Computed values

Q: What does r2SCAN meta-GGA give for Cl at the bcc W Σ5 (310)[001] symmetric tilt GB (substitutional at the most open W site, one solute per 0.79 nm²) (remark: this method missed its lab check)?
A: The solute segregation energy, referenced to a substitutional site in bulk W (negative values favour segregation) is -1.82 eV.